Computed values

We ran r²SCAN on tetragonal K2(N3)Cl (P4/mbm) and found that its electron band mass is 0.88 m_e.

When triclinic Na3NiO3 (sodium nickel oxide) (P-1) is calculated with r2SCAN+U, the electron band mass is 48.00 m_e.